Simulation summary

According to PET-OMat-S (machine-learned potential), ordered Sr₀.₅Ca₁.₅Rh₃Mg in R3m has an isotropic aggregate VS of 2.218 km s⁻¹ and a Debye temperature from elastic wave velocities of 275.9 K. At the GGA-PBEsol level, K2TeS2 in Cmc21 shows an isotropic aggregate VS of 1.972 km s⁻¹ and a Debye temperature from elastic wave velocities of 215.2 K. At the GGA-PBEsol level, ordered PbHg₂Se₁.₅S₁.₅ in P1 (remark: doubtful: it relaxed to a cell whose proportions differ from the given one's by over 8%) shows an isotropic aggregate VS of 1.014 km s⁻¹ and a Debye temperature from elastic wave velocities of 111.0 K. At the HISS level, GaB2P2Sb in P3m1 shows an isotropic aggregate VS of 4.544 km s⁻¹ and a Debye temperature from elastic wave velocities of 587.8 K. At the GGA-PBEsol level, Mg₄CdZnO₆ in P2/m shows an isotropic aggregate VS of 4.081 km s⁻¹ and a Debye temperature from elastic wave velocities of 626.6 K. According to PET-MAD-S 1.6 (machine-learned potential), Pd₇Au in C2/m has an isotropic aggregate VS of 1.748 km s⁻¹ and a Debye temperature from elastic wave velocities of 236.8 K. At the vdW-DF2 level, Rb2YScS4 in P2/m shows an isotropic aggregate VS of 2.918 km s⁻¹ and a Debye temperature from elastic wave velocities of 319.9 K. According to DFT-LDA, gallium vanadate in Cmcm has an isotropic aggregate VS of 3.649 km s⁻¹ and a Debye temperature from elastic wave velocities of 540.8 K. At the GGA-PBEsol level, K₂SnHfTe₂Se₂ in P2/m shows an isotropic aggregate VS of 1.972 km s⁻¹ and a Debye temperature from elastic wave velocities of 208.2 K. According to r²SCAN, ordered K₀.₂₅Na₀.₂₅Li₀.₅BeSb in C2/m has an isotropic aggregate VS of 2.637 km s⁻¹ and a Debye temperature from elastic wave velocities of 312.4 K. At the MACE-MPA-0 (machine-learned potential) level, CaMg5Se6 in Cm shows an isotropic aggregate VS of 2.196 km s⁻¹ and a Debye temperature from elastic wave velocities of 241.2 K. According to GGA-PBEsol, Sn₆S₃Te₂Se in Cm has an isotropic aggregate VS of 2.107 km s⁻¹ and a Debye temperature from elastic wave velocities of 234.1 K. At the GGA-PBEsol level, ScHfN2 in P63/mmc shows an isotropic aggregate VS of 4.161 km s⁻¹ and a Debye temperature from elastic wave velocities of 610.4 K. According to MACE-MPA-0 (machine-learned potential), Mg2ZnSSeTe in C2 has an isotropic aggregate VS of 2.255 km s⁻¹ and a Debye temperature from elastic wave velocities of 251.2 K. According to GGA-PBEsol, InPO₂S₂ in P1 has an isotropic aggregate VS of 1.822 km s⁻¹ and a Debye temperature from elastic wave velocities of 218.5 K. According to r²SCAN, HfGeSi2O8 in Immm has an isotropic aggregate VS of 4.806 km s⁻¹ and a Debye temperature from elastic wave velocities of 755.4 K. According to HSE, YRhPtAu in Pmmm has an isotropic aggregate VS of 2.250 km s⁻¹ and a Debye temperature from elastic wave velocities of 289.4 K. According to PET-OMat-S (machine-learned potential), Mg₆TeS₅ in P31m has an isotropic aggregate VS of 2.686 km s⁻¹ and a Debye temperature from elastic wave velocities of 308.6 K. According to MACE-MPA-0 (machine-learned potential), BaSrLaTaO₆ in R3 has an isotropic aggregate VS of 2.731 km s⁻¹ and a Debye temperature from elastic wave velocities of 359.9 K. According to GGA-PBEsol, CaCr₂As₂ in P3̄m1 (remark: not the ground state) has an isotropic aggregate VS of 2.648 km s⁻¹ and a Debye temperature from elastic wave velocities of 322.7 K. According to N12, ordered Zn₀.₂₅Cd₀.₂₅Hg₀.₅Se₀.₂₅S₀.₅Te₀.₂₅ in Pm has an isotropic aggregate VS of 1.612 km s⁻¹ and a Debye temperature from elastic wave velocities of 180.1 K. At the MACE-MPA-0 (machine-learned potential) level, MgZn₅S₂Se₂Te₂ in C2 shows an isotropic aggregate VS of 2.142 km s⁻¹ and a Debye temperature from elastic wave velocities of 243.9 K. According to PET-OMAD-S (machine-learned potential), La4AlPt3Ge4 in C2 has an isotropic aggregate VS of 1.973 km s⁻¹ and a Debye temperature from elastic wave velocities of 233.0 K. At the GGA-PBEsol level, In₂Ga₃BP₆ in Pmm2 shows an isotropic aggregate VS of 3.275 km s⁻¹ and a Debye temperature from elastic wave velocities of 398.9 K. According to r²SCAN, GaAl₂N₃ in Imm2 has an isotropic aggregate VS of 5.421 km s⁻¹ and a Debye temperature from elastic wave velocities of 811.9 K. At the PET-OMAD-S (machine-learned potential) level, Rb₂TiBrCl₅ in I4mm shows an isotropic aggregate VS of 1.520 km s⁻¹ and a Debye temperature from elastic wave velocities of 165.9 K. According to GGA-PBEsol, MoNi₃ in P6₃/mmc has an isotropic aggregate VS of 3.224 km s⁻¹ and a Debye temperature from elastic wave velocities of 476.8 K. At the PET-OMat-S (machine-learned potential) level, Au₂In₅Sn₃ in P1 shows an isotropic aggregate VS of 1.086 km s⁻¹ and a Debye temperature from elastic wave velocities of 123.6 K. According to EAM (force field), MoCoNi₂Al₂ in I4/mmm has an isotropic aggregate VS of 2.289 km s⁻¹ and a Debye temperature from elastic wave velocities of 319.3 K. At the DFT-LDA level, Mo6AlGe in Pm-3 shows an isotropic aggregate VS of 3.735 km s⁻¹ and a Debye temperature from elastic wave velocities of 507.9 K. According to PET-OMat-S (machine-learned potential), Ca₃La₃AlGa₂Si₃ in C2 has an isotropic aggregate VS of 2.718 km s⁻¹ and a Debye temperature from elastic wave velocities of 301.9 K. At the GGA-PBEsol level, Pd2Si in I4/mmm shows an isotropic aggregate VS of 2.401 km s⁻¹ and a Debye temperature from elastic wave velocities of 335.9 K. Measurements on Pd2Si (P-62m) find a Debye temperature of 337 K (calorimetric, low-temperature specific heat).